HSE06 run on tetragonal ZnTl2F4 [I4/mmm, tetragonal] finished: calculated band gap Eg = 4.91 eV
LDA run on rhombohedral PdSb6P [R-3m, rhombohedral] finished: E_f = -0.03 eV per atom
PBE run on KAgCd4As2 [R-3m] finished: magnetization M = 0.00 Bohr magnetons per atom
r²SCAN run on KNa2B3O6 [C2] finished: density ρ = 2.47 g cm⁻³, energy relative to competing phases = 23 meV per atom, cohesive energy = 5.64 eV per atom
r²SCAN run on rhombohedral NH4Cl3 [R3m, rhombohedral] finished: magnetization M = 0.00 Bohr magnetons per atom
r²SCAN run on hexagonal AlCaSi [P6_3/mmc, hexagonal] finished: V/N = 22.4 Å³/atom
r²SCAN run on cubic Pb2SrO3 [P2_13, cubic] finished: electron band mass = 0.61 mₑ
r2SCAN, of the electrons alone run on trigonal LuAgTe2 [P3m1, trigonal] finished: index of refraction (n) = 2.931, optical birefringence = 0.068